DFT results

With r²SCAN+rVV10, we obtain for the reaction H2O(g) → OH* + H* (dissociative adsorption; OH goes to the Ga atom and H to the P atom) at two bonded surface atoms (bare Ga and bare P) on clean GaP(110) slab (A<sub>cell</sub> = 1.25 nm²) (remark: its k-points omit Γ, so the gap may be too wide) a pre-reaction HOMO level of the slab relative to E<sub>vac</sub> of -5.79 eV and a lowest unoccupied eigenvalue of the slab prior to the step (E<sub>vac</sub> = 0) of -3.92 eV.
With LAK on r²SCAN geometries, we obtain for an O atom (bonded to 3 In; 3.56 Å from the defect) at an O vacancy holding one H (charge -1; as H on metal; the missing O was bonded to 3 In and 1 Ga; nearest metals Ga at 1.6 Å, In at 1.8 Å, In at 2.3 Å, In at 2.7 Å and In at 3.4 Å) in amorphous InGaZnO_x (In/Ga/Zn molar ratio 3/1/1) (remark: such values missed their lab check; a learned potential made the glass; metals trap two of the electrons, and in HSE06 such forms are almost never as stable as charge +1) a NQCC C_Q for ¹⁷O of 4.32 MHz.
Calculations on H interstitial near Si<sub>3</sub>N<sub>4</sub> on both polar faces of GaN (z = 2.5 Å into the GaN from interface 2, GaN N face (000-1) against Si<sub>3</sub>N<sub>4</sub>, coordination 1 N (q = +1) and 2 Ga (q = -1)) with HISS (remark: one site in one model; the same calculation in HSE06 missed its lab check) yield an E<sub>t</sub> − E<sub>v</sub> (+1/-1), GaN of 3.49 eV.
Calculations on ordered P-for-N substitution (1 per 8 N sites) in TiN in Fm-3m, #225 (neutral Ti8N7P cell of symmetry Fm-3m, in tension along [100], other stresses relaxed) with DFT (r2SCAN) yield a separation of the titanium–nitrogen neighbours most extended by the load at 0% applied tensile strain of 2.018 Å, a separation of the titanium–nitrogen neighbours most extended by the load at 1% applied tensile strain of 2.036 Å, a separation of the titanium–nitrogen neighbours most extended by the load at 2.5% applied tensile strain of 2.063 Å, a separation of the titanium–nitrogen neighbours most extended by the load at 5% applied tensile strain of 2.108 Å, a separation of the titanium–nitrogen neighbours most extended by the load at 7.5% applied tensile strain of 2.152 Å and a separation of the titanium–nitrogen neighbours most extended by the load at 10% applied tensile strain of 2.200 Å.
Calculations on a Zn atom (bonded to 5 O at 1.87 to 2.40 Å) in amorphous Ga-Zn oxide (Ga:Zn = 2:1) (defect-free, quenched sample 3) with HSE06 on r²SCAN geometries (remark: such values missed their lab check; a learned potential made the glass) yield a ⁶⁷Zn C_Q of -28.5 MHz.
With DFT (PBEsol), we obtain for an unsupported (111) film with a thickness of 0.4 nm, made of Ni in Fm-3m, #225 (number of atomic layers N = 2) an optimized spacing between layers 1 and 2, counted from the top surface of 1.944 Å.
With r²SCAN on HSE06 geometries, we obtain for the Si<sub>B</sub>-V<sub>N</sub> associate in h-BN in P6<sub>3</sub>/mmc, #194 (charge state +1, total spin S = 1/2, near-C2 symmetry, experimental lattice constants) an integrated spin density summed over all B sites of 0.67 electrons, an integrated spin density summed over all N sites of 0.17 electrons and an integrated spin density summed over all Si sites of 0.16 electrons.
With r²SCAN+rVV10, we obtain for the band of the bend of SiH bonded to three Si (4 modes per cell) at the reacting site before the step Si-H* + HfCp(NMe2)3 → Si-Hf(C5H5)(NMe2)2* + HNMe2 on Si(100)-(2×1):H with one H bonded to each Si of every dimer (1.2 nm² per periodic cell) (remark: not checked against measurements) an IR intensity per cell with the field normal to the surface of 0.5 km/mol.
With DFT (r2SCAN), we obtain for an O atom (bonded to 3 In and 1 Ga; to 2 In and 1 Ga without the defect; 3.03 Å from the defect) at an O vacancy (charge +2; the missing O was bonded to 2 In and 1 Ga; nearest metals Ga at 1.3 Å, In at 2.4 Å, In at 2.5 Å, Zn at 2.9 Å and In at 3.3 Å) in amorphous InGaZnO_x (In/Ga/Zn molar ratio 10/1/1) (remark: such values missed their lab check; a learned potential made the glass; includes a lasting rearrangement of the glass) a NQCC C_Q for ¹⁷O of 2.82 MHz and an EFG asymmetry parameter η of 0.23.
Calculations on the reaction SiN(C(CH3)(NCH(CH3)2))(CH(CH3)2)* → iPr-amd* + Si* on Ni/Si-terminated NiSi(010) (axes b < a < c) (iPr-amd: N,N'-diisopropylacetamidinate) with optB88-vdW//rev-vdW-DF2 (remark: the same calculation in rev-vdW-DF2 missed its lab check; the surface itself rearranges) yield an activation energy (E<sub>a</sub>) relative to the adsorbed reactant state of 0.59 eV.
With r²SCAN on r²SCAN+rVV10 geometries, we obtain for intact adsorbed NH3 on clean m-ZrO<sub>2</sub>(-111) (adsorbed at a surface density of 0.75 × 10¹⁴ per cm²) an adsorption-induced vacuum level shift ΔE<sub>vac</sub> (relative to the surface without adsorbate) of -0.57 eV.
Calculations on the N<sub>O</sub>-N<sub>O</sub> associate in hexagonal La<sub>2</sub>O<sub>3</sub> (+2 charge state, O sites with CN = 6 and CN = 4, Cs symmetry) with HSE06 at r²SCAN's lattice yield a N-N bond distance at the defect site of 1.253 Å.
Calculations on Cr at the Σ11 (113)[1-10] symmetric tilt grain boundary in bcc Mo (solute coverage of one atom per 0.99 nm²) with DFT (PBEsol) (remark: only its sign in r2SCAN was checked against measurements) yield a solute-induced change in the work of separation per solute atom in the Rice-Wang model, solute staying where cleavage leaves it (negative = embrittling) of 0.88 eV.
With HSE06 at r²SCAN's lattice, we obtain for N on O's site next to a vacancy of O in α-Al2O3 in R-3c (charge +3, C2 symmetry, local vibrational mode: the only one) (remark: its lab check passed, but had no case like this) a harmonic vibrational frequency of 1039 cm^-1.
Calculations on the reaction Cu(hfac)(vtms)* → Cu(vtms)* + hfac* on Al-terminated θ-CuAl2(001) precovered with 5.5 C2H5 per nm² (1.83 nm² cell, hfac: hexafluoroacetylacetonate, vtms: vinyltrimethylsilane, SiC5H12) with rev-vdW-DF2 (remark: this method missed its lab check on clean surfaces' barriers; the surface itself rearranges; the layer rearranges into a higher form than its reference, and a lower one may exist; any barrier to entering the layer is left out; no saddle was found on the path) yield a highest energy on the proposed pathway, relative to the vapour-phase reactant of 0.32 eV.
Calculations on an ordered monolayer of the phosphonic acid C18H39O3P (R-PO(OH)2 → RPO3H* + ½ H2, R = octadecyl) on clean Ir(111) single-crystal surface (2-molecule cell, 4.49 molecules/nm²) with rev-vdW-DF2 (remark: this kind of calculation missed its lab check; such changes were mostly too negative; a proton has passed between the heads, so the equation gives their average form) yield a WF shift vs. uncoated substrate of -2.44 eV.
With r²SCAN+rVV10, we obtain for the etch step (*Ge)SiCl3 + HCl(g) → *GeH + SiCl4(g) (HCl breaking the last Si-Ge back bond) on Ge(111) with a monolayer of H (one on each outermost Ge atom) (A<sub>cell</sub> = 1.25 nm²) (remark: its k-points omit Γ, so the gap may be too wide) a vacuum-referenced energy of the slab's lowest unoccupied state after reaction and desorption of any volatile product of -3.20 eV.
With LAK with a full core hole on r²SCAN geometries, we obtain for an O atom (of a hydroxyl; neighbours Ga at 1.86 Å (which has 4 O), Zn at 1.95 Å (4 O); H at 0.973 Å; 0.97 Å from the defect) at interstitial H (charge +1; as a hydroxyl; nearest metals Ga at 2.4 Å, Zn at 2.6 Å, Zn at 2.9 Å, Ga at 3.2 Å and Zn at 3.2 Å) in gallium zinc oxide (amorphous, 1 Ga per 1 Zn) (remark: such values missed their lab check; a learned potential made the glass; includes a lasting rearrangement of the glass) a change in oxygen K-edge X-ray absorption onset energy from that of the same atom without the defect of 2.06 eV and an O K-edge NEXAFS centroid shift referenced to the same atom without the defect of 0.93 eV.
Calculations on an O atom (bonded to 1 In, 2 Ga and 1 Zn; 3.80 Å from the defect) at interstitial H (charge +1; as a hydroxyl; nearest metals Ga at 2.2 Å, Ga at 2.4 Å, Zn at 2.5 Å, In at 3.0 Å and In at 3.0 Å) in amorphous InGaZnO_x (In/Ga/Zn molar ratio 3/2/1) with LAK on r²SCAN geometries (remark: such values missed their lab check; a learned potential made the glass) yield a NQCC C_Q for ¹⁷O of 1.07 MHz.
With DD-r²SCAN, we obtain for the Ti<sub>Hf</sub>-N<sub>i</sub> associate in baddeleyite-type HfO<sub>2</sub> (overall spin moment 0 μB when the defect charge is -1, 1 μB when it is -2, metastable arrangement when it is -1) (remark: one charge is never the lowest (negative U)) a ΔQ (-1/-2) of 1.62 amu^½ Å and a largest single-atom relaxation between charge states -1 and -2 of 0.12 Å.
Calculations on the reaction Ru(MeCp)2* → Ru(cyclo[C(CH2)CHCHCHCH])(MeCp)* + H* on Ru(0001) precovered with 7.5 O per nm² (slab cell with a surface area of 1.59 nm²) with RPBE//rev-vdW-DF2 (remark: the barrier may be too high, as the path starts above the reactants' lowest state; the reactant is unbound in this method, so this means little) yield an activation energy (E<sub>a</sub>) relative to the adsorbed reactant state of 1.14 eV.
Calculations on Co<sub>Si</sub> in 3C-SiC (overall spin moment 3 μB when the defect charge is 0, 4 μB when it is -1, metastable arrangement when it is 0) with DFT (r2SCAN) (remark: a lower electronic state was found; the spin is unsure) yield a ΔQ (0/-1) of 0.97 amu^½ Å and a largest single-atom relaxation between charge states 0 and -1 of 0.07 Å.
Calculations on hydrogen loss from adsorbed CCHCHCHCC (CCHCHCHCC* → CCCHCHCC* + H*) on the Si/Ti-terminated C54-TiSi<sub>2</sub>(131) slab with bulk axes a < b < c with harmonic transition-state theory on rev-vdW-DF2 (remark: this method missed its lab check on barriers; the surface itself rearranges; a much lower path may exist) yield a log10(k<sub>1</sub>/s⁻¹), forward step, T = 200 °C of -0.4, a log10(k<sub>1</sub>/s⁻¹), forward step, T = 300 °C of 2.0, a log10(k<sub>1</sub>/s⁻¹), forward step, T = 400 °C of 3.7 and a log10(k<sub>rev</sub>/s⁻¹) at 300 °C, per site at unit coverages of 2.9.
With HSE06 on r²SCAN geometries, we obtain for the nearest metal to an H on metal at an O vacancy holding two H (charge 0) in amorphous InGaZnO_x (In/Ga/Zn molar ratio 2/1/1) (remark: such values missed their lab check, which had only other elements; a learned potential made the glass; some sites include a lasting rearrangement of the glass) an average absolute ¹¹⁵In quadrupole coupling constant C_Q over 8 sites occupied by In of 267 MHz, a magnitude of the ¹¹⁵In NQCC C_Q, lowest of 8 In-occupied sites of 121 MHz, a ¹¹⁵In C_Q magnitude (max. of 8 In sites) of 398 MHz, a 1σ width of the distribution of indium-115 quadrupolar coupling (C_Q) magnitudes over 8 In sites of 90 MHz, an average absolute quadrupolar coupling constant C_Q of In-115, 5 sites bonded to 4 O and 1 H of 292 MHz and an average absolute quadrupolar coupling constant C_Q of In-115, 3 sites bonded to 5 O and 1 H of 224 MHz.